Relaxed structures from a DFT study of As on O's site in HfZrO4 (P-1)

They can include metastable forms and reference structures, such as a clean host or a free molecule. Learned potentials proposed many of the starting structures, and made any amorphous part.

A periodic cell (AsHf12O47Zr12, charge -1), relaxed in r2SCAN with forces of up to 0.60 eV/Å left:
72
Lattice="-6.0065 5.1987 -5.2178 -6.0416 -5.2094 -5.2139 -3.3502 0.0228 10.493" pbc="T T T"
O -8.459 -0.793 -6.978
Zr -10.256 0.18 -6.694
Hf -7.383 -2.406 -6.334
Hf -7.357 2.824 -6.29
O -9.094 1.759 -6.042
O -10.912 -1.28 -5.27
O -6.419 -3.834 -5.134
O -6.233 1.32 -5.08
O -11.397 1.279 -5.049
O -8.105 -1.733 -4.382
O -8.104 3.48 -4.387
Hf -9.801 -2.813 -4.095
Hf -9.824 2.422 -4.122
Zr -6.952 -0.149 -3.678
Zr -12.023 -0.23 -3.644
O -8.683 0.891 -3.41
O -10.423 -1.354 -2.671
O -5.374 -1.308 -2.688
O -5.375 3.705 -2.606
O -5.841 1.311 -2.45
O -5.89 -3.791 -2.423
O -10.978 1.365 -2.441
O -2.514 -0.858 -1.786
O -12.704 -0.852 -1.687
O -7.644 -0.84 -1.735
O -7.595 4.354 -1.735
Zr -9.377 0.241 -1.475
Zr -4.249 0.218 -1.502
Zr -14.441 0.254 -1.377
Hf -6.486 -2.376 -1.035
Hf -6.448 2.792 -1.034
O -3.1 1.805 -0.852
O -8.19 -3.446 -0.76
O -8.186 1.772 -0.789
O -9.933 -1.283 -0.06
O -4.9 -1.263 -0.083
O -10.46 1.284 0.149
O -5.359 1.279 0.157
O -7.179 -1.782 0.921
O -7.175 3.431 0.882
O -12.058 -2.085 0.994
Hf -8.928 2.429 1.123
Hf -8.901 -2.882 1.167
As -13.246 0.358 1.174
Zr -0.791 -0.185 1.544
Zr -10.932 -0.271 1.564
Zr -6.024 -0.194 1.563
O -7.789 -4.426 1.821
O -7.792 0.845 1.802
O -2.601 0.87 1.801
O -4.448 -1.355 2.533
O -9.469 -1.419 2.601
O -9.562 3.847 2.556
O -10.108 -3.873 2.756
O -10.048 1.354 2.777
O -4.905 1.377 2.753
O -6.65 -0.694 3.545
Zr -3.317 0.207 3.723
Zr -8.445 0.29 3.775
O -7.496 -3.13 4.167
Hf -5.628 -2.371 4.164
Hf -5.503 2.797 4.208
O -7.303 1.86 4.428
O -9.215 -1.145 5.146
O -4.011 -1.29 5.156
O -9.188 3.917 5.15
O -4.411 1.22 5.343
O -6.352 -1.762 6.081
Hf -8.209 -2.561 6.286
Hf -7.954 2.433 6.383
Zr -5.122 -0.214 6.788
O -6.94 0.788 7.017

A periodic cell (AsHf12O47Zr12, charge +2, atomic moments summing to 0.7 μB), relaxed in r2SCAN with forces of up to 0.17 eV/Å left:
72
Lattice="-6.0065 5.1987 -5.2178 -6.0416 -5.2094 -5.2139 -3.3502 0.0228 10.493" pbc="T T T"
O -8.551 -0.827 -6.998
Zr -10.308 0.209 -6.715
Hf -7.427 -2.351 -6.286
Hf -7.414 2.747 -6.289
O -9.127 1.732 -6.005
O -10.92 -1.246 -5.295
O -6.251 -3.876 -5.156
O -11.424 1.295 -5.052
O -6.287 1.267 -5.082
O -8.142 -1.704 -4.396
O -8.145 3.477 -4.411
Hf -9.866 -2.778 -4.079
Hf -9.838 2.405 -4.103
Hf -4.856 -2.715 -4.018
Zr -12.067 -0.163 -3.66
Zr -6.968 -0.178 -3.664
O -8.678 0.905 -3.369
O -5.383 -1.329 -2.654
O -5.315 3.886 -2.731
O -10.557 -1.313 -2.649
O -5.867 -3.822 -2.469
O -5.834 1.386 -2.453
O -10.973 1.384 -2.413
O -7.684 -0.884 -1.762
O -2.535 -0.886 -1.813
O -7.626 4.331 -1.801
O -12.913 -0.882 -1.728
Zr -4.255 0.243 -1.466
Zr -9.349 0.245 -1.434
Hf -6.443 2.844 -1.06
Hf -6.5 -2.36 -1.01
O -3.075 1.766 -0.783
O -8.166 -3.49 -0.688
O -8.11 1.75 -0.743
As -12.674 0.461 -0.307
O -4.919 -1.257 -0.07
O -10.006 -1.27 -0.032
O -5.373 1.315 0.175
O -10.325 1.375 0.222
O -7.249 -1.691 0.845
O -7.215 3.574 0.835
O -12.306 -1.87 0.979
Hf -8.964 -2.787 1.155
Hf -8.845 2.394 1.168
Zr -0.932 -0.223 1.525
Zr -11.082 -0.208 1.623
Zr -6.027 -0.206 1.562
O -2.608 0.942 1.827
O -12.901 0.97 1.801
O -7.718 0.906 1.901
O -7.79 -4.207 2.025
O -4.411 -1.318 2.529
O -9.662 3.825 2.499
O -9.549 -1.373 2.606
O -10.264 -3.823 2.727
O -10.043 1.333 2.828
O -4.922 1.38 2.788
O -6.768 -0.958 3.466
Zr -8.877 -5.059 3.64
Zr -3.316 0.277 3.735
Zr -8.467 0.226 3.8
Hf -5.421 -2.28 4.155
Hf -5.546 2.786 4.236
O -7.287 1.753 4.483
O -4.007 -1.212 5.142
O -9.147 -1.269 5.208
O -9.211 3.912 5.155
O -4.487 1.298 5.368
O -6.424 -1.803 5.958
Hf -8.057 2.412 6.382
Zr -5.274 -0.223 6.724
O -6.983 0.801 7.038
